Simulation summary

| Formula | Symmetry | Case | Theory | Remark | Result |
|---|---|---|---|---|---|
| SnGe3Te4 | No. 47 | (001) surface, top layer a half layer of GeTe, then GeTe and SnTe | r²SCAN+rVV10 | - | outward relaxation of surface Ge atoms relative to the slab center -0.27 Å; outward relaxation of surface Te atoms relative to the slab center -0.07 Å |
| Sc6P3Se2S | No. 12 | neutral vacant phosphorus site (Va_P), Wyckoff 2a, (x, y, z) = (0, 0, 0), P-rich chemical potentials | r2SCAN meta-GGA | - | formation energy E_f 4.01 eV |
| wurtzite GaN | P63mc | Be on Ga's site next to a vacancy of Ga | HSE06 hybrid DFT | Be_Ga–v_Ga(-4) may not be converged; Be_Ga–v_Ga can rearrange into a lower defect | trap level E_t − E_v (4-/3-) 3.13 eV; trap depth E_c − E_t (4-/3-) 0.07 eV |
| Li6NBr3 | No. 73 | antisite bromine on the nitrogen sublattice (Br_N), Wyck. 8a, frac. coords. 0 0 0 | r²SCAN with HSE06 band edges | further charges may be stable | 300 K emission peak width (FWHM) for capture of a VBM hole by the +1 charge state 0.71 eV |
| Rb2PtC2 | P-3m1 | (11-20) surface, ending in Rb2PtC2 over Rb2PtC2, from the bulk band edges | HSE06 hybrid DFT | - | CBM depth below vacuum 1.17 eV |
| ZnTa2O6 | No. 44 | (100) surface, top layer 2 O, then ZnTa2O2 | r2SCAN meta-GGA | - | outward relaxation of surface O atoms relative to the slab center -0.72 Å |
| W2O3(PO4)2 | No. 62 | fluorine substitutional on oxygen (F_O), Wyckoff 4c, x = 0.49, y = 0.25, z = 0.11, in the chemical potential limit that most favors the defect | r²SCAN with HSE06 band edges | further charges may be stable | defect formation enthalpy with the Fermi energy at midgap -1.13 eV |
| paracostibite CoSbS | - | phosphorus substitutional on sulfur (P_S), under the most favorable growth conditions for the defect | r²SCAN with HSE06 band edges | - | defect formation enthalpy with the Fermi energy at midgap 0.80 eV |
| zinc-blende GaAs | - | hydrogen–nitrogen defect pair (H_i–N_As) | HSE06 hybrid DFT | the host may rearrange around N_As–H_i(-1) | E_bind (N_As^{0} + H_i^{-} -> (N_As–H_i)^{-}, isolated defects minus complex) 1.06 eV |
| Sr2GdO4 | No. 55 | (101) surface, top layer O, then O | r2SCAN meta-GGA | - | surface formation energy 0.91 J/m^2 |
| zinc-blende BAs | - | fluorine diffusing interstitially, q = -1 | RPA+ on HSE06's orbitals | this method missed its lab check | three-dimensional diffusion barrier 0.92 eV |
| SrLaAuTe2S | No. 63 | (011) surface, top layer Au (out of AuTe), then Te (out of AuTe) and S, from the bulk band edges | r²SCAN+rVV10 | - | valence band maximum below the vacuum level 5.36 eV |
| TlSeO2F | P21/m | - | r²SCAN+rVV10 | - | computed monolayer band gap 3.48 eV; computed smallest direct gap of the isolated layer 3.49 eV; computed monolayer band gap with spin-orbit coupling 3.46 eV |
| gupeiite (Fe3Si) | - | (111) surface, top layer a half layer of Fe, then Fe and Si | r2SCAN meta-GGA | - | site-projected magnetic moment of the outermost Fe atoms 2.85 Bohr magnetons |
| ZnAl10O16 | No. 160 | vacant oxygen site (Va_O), at (0.19, 0.81, 0.02) on the 9b Wyckoff position | DD-RSH-CAM | further charges may be stable | trap level E_t − E_v (+/2+) 4.58 eV; trap depth E_c − E_t (+/2+) 3.92 eV; trap level E_t − E_v (0/+) 5.01 eV; trap depth E_c − E_t (0/+) 3.50 eV |
| (GaxAl1−x)2O3 (x = 0.625) | No. 167 | random solid solution | r2SCAN meta-GGA | - | V/N 9.2 Å³ per atom |
| PtVTe5 | Cmcm | - | r²SCAN+rVV10 | - | enthalpy of formation -0.31 eV/atom |
| A15 Mo3Ir | - | (110) surface, top layer Mo, then Mo and Ir | r2SCAN meta-GGA | - | vacuum work function 4.29 eV |
| Ba2TaMoO6 | No. 225 | (110) surface, top layer 2 O, then Ba2TaMoO2, from the bulk band edges | HSE06 hybrid DFT | - | CBM depth below vacuum 3.13 eV |
| 2H-GaSb | - | vacant antimony site (Va_Sb) | r²SCAN+rVV10 with HSE06 band edges | - | trap level E_t − E_v (-/0) 0.02 eV; trap depth E_c − E_t (-/0) 0.72 eV; trap level E_t − E_v (2-/-) 0.09 eV; trap depth E_c − E_t (2-/-) 0.65 eV; trap level E_t − E_v (3-/2-) 0.20 eV; trap depth E_c − E_t (3-/2-) 0.54 eV |
| Ca3SeS2 | P-3m1 | S vacancy | r²SCAN with HSE06 band edges | further charges may be stable | emission linewidth at 300 K for electron capture by the +2 charge state 0.41 eV |
| Cu2InAlSeS3 | No. 1 | (010) surface, top layer Se, then In, from the bulk band edges | r2SCAN meta-GGA | - | valence band maximum below the vacuum level 5.26 eV |
| Y5Rh2In4 | Pbam | (010) surface, ending in Y over In | r2SCAN meta-GGA | - | vacuum work function 3.16 eV |
| Ge2TeSe | Pm | Ga on Ge's site, site 1a at 0 0 0 | HSE06 hybrid DFT | - | trap level E_t − E_v (-/0) 0.00 eV; trap depth E_c − E_t (-/0) 0.20 eV |